DFT results

Formula; Symmetry; Theory; Average distance from the K site to its first coordination shell [Å]
K3RhClF5; Cm; HSE06; 2.672